Simulation summary

1. D023 TlPd3, +1% (110) biaxial strain: LDA (remark: doubtful) N(E) within ~0.2 eV of EF 0.336 states/eV per atom
2. Pb2ZrTiO6 [I4/m]: r2SCAN harmonic mean of the directional hole effective masses 0.667 m0
3. CoAl2O4 [Fd-3m]: PBE maximum spin magnetic moment on a single atom 2.534 Bohr magnetons; vs lab value: ordered moment 1.9 μB (spinel, for Co, collinear, along [001])
4. Al11Ga [Amm2]: PET-MAD-S 1.6 (machine-learned potential) (remark: without LO-TO splitting) highest Γ-point phonon frequency 330 cm^-1
5. Cd2HgS2Se [P3m1]: PBE (remark: doubtful) Hill shear modulus 14.33 GPa, VRH-averaged elastic modulus E 39.18 GPa, elastic constant C11 72.93 GPa, elastic constant C12 40.81 GPa, elastic constant C13 33.76 GPa, elastic constant C33 79.59 GPa
6. ordered Sn0.25Ge0.75S0.25Se0.75 [R3m]: PBE lattice constant a 4.000 Å, cell length c 41.63 Å, mass density 5.229 g/cm³, average nearest-neighbor distance 2.706 Å
7. Al2RuFeO6 [C2/m]: r2SCAN mean distance between the Al site and its first-shell neighbors 1.762 Å
8. Ru2Ni5Ge2Si2 [P3m1]: WC (remark: doubtful: it includes the strain energy of another functional's geometry) heat of formation -0.28 eV atom⁻¹